Computed values

- Ca2CuAg in P21/m, no. 11: r2SCAN meta-GGA elastic stiffness constant C11 59.7 GPa, elastic stiffness constant C12 32.7 GPa, elastic stiffness constant C13 24.7 GPa, elastic stiffness constant C22 62.1 GPa, elastic stiffness constant C23 32.6 GPa, elastic stiffness constant C33 54.6 GPa
- CaMgAu in Pnma, no. 62: r2SCAN meta-GGA elastic stiffness constant C11 79.2 GPa, elastic stiffness constant C12 44.5 GPa, elastic stiffness constant C13 34.8 GPa, elastic stiffness constant C22 75.3 GPa, elastic stiffness constant C23 47.1 GPa, elastic stiffness constant C33 79.4 GPa
- Sc3Pd2Ge4 in C2/m, no. 12: r2SCAN meta-GGA elastic stiffness constant C11 152 GPa, elastic stiffness constant C12 110 GPa, elastic stiffness constant C13 64.0 GPa, elastic stiffness constant C22 175 GPa, elastic stiffness constant C23 62.7 GPa, elastic stiffness constant C33 217 GPa
- MgZr4Te8 in C2/m, no. 12: r²SCAN+rVV10 elastic stiffness constant C46 -5.2 GPa
- Pt6Ge5 in P21/m: r2SCAN meta-GGA elastic stiffness constant C44 63.5 GPa, elastic stiffness constant C55 46.8 GPa, elastic stiffness constant C66 66.3 GPa, elastic stiffness constant C15 -17.9 GPa, elastic stiffness constant C25 -4.1 GPa, elastic stiffness constant C35 -21.9 GPa
- BaSrAs in P21/m: r²SCAN+rVV10 (remark: elastically unstable) elastic stiffness constant C11 21.6 GPa, elastic stiffness constant C12 4.2 GPa, elastic stiffness constant C13 5.6 GPa, elastic stiffness constant C22 35.7 GPa, elastic stiffness constant C23 11.2 GPa, elastic stiffness constant C33 37.0 GPa
- Zr4Rh in I4/m, no. 87: r2SCAN meta-GGA elastic stiffness constant C11 164 GPa, elastic stiffness constant C12 89.3 GPa, elastic stiffness constant C13 82.0 GPa, elastic stiffness constant C33 181 GPa, elastic stiffness constant C44 45.0 GPa, elastic stiffness constant C66 44.2 GPa
- LaMg4Al2 in Cmmm, no. 65: r2SCAN meta-GGA elastic stiffness constant C44 44.2 GPa, elastic stiffness constant C55 44.3 GPa, elastic stiffness constant C66 44.3 GPa
- BaLa2MgCo in P4/mmm, no. 123: r2SCAN meta-GGA elastic stiffness constant C11 63.2 GPa, elastic stiffness constant C12 30.6 GPa, elastic stiffness constant C13 14.4 GPa, elastic stiffness constant C33 57.2 GPa, elastic stiffness constant C44 17.0 GPa, elastic stiffness constant C66 18.9 GPa
- La2CoPdO6 in P21/c, no. 14: r²SCAN+U elastic stiffness constant C44 74.5 GPa, elastic stiffness constant C55 61.4 GPa, elastic stiffness constant C66 63.6 GPa, elastic stiffness constant C15 6.8 GPa, elastic stiffness constant C25 2.7 GPa, elastic stiffness constant C35 -7.0 GPa
- La4Ga3 in R-3: r2SCAN meta-GGA elastic stiffness constant C15 5.6 GPa
- SrB5O7F3 in Cmc21, no. 36: r2SCAN meta-GGA elastic stiffness constant C44 13.7 GPa, elastic stiffness constant C55 96.9 GPa, elastic stiffness constant C66 13.0 GPa
- NiCu5Zn in Cm, no. 8: r2SCAN meta-GGA elastic stiffness constant C46 0.5 GPa
- TaO(AsO4) in P4/n, no. 85: r2SCAN meta-GGA elastic stiffness constant C16 1.2 GPa
- Mn2AgAu8 in C2/m, no. 12: r2SCAN meta-GGA elastic stiffness constant C11 171 GPa, elastic stiffness constant C12 123 GPa, elastic stiffness constant C13 108 GPa, elastic stiffness constant C22 163 GPa, elastic stiffness constant C23 123 GPa, elastic stiffness constant C33 171 GPa
- Gd7O12 in R-3: r2SCAN meta-GGA elastic stiffness constant C15 -22.7 GPa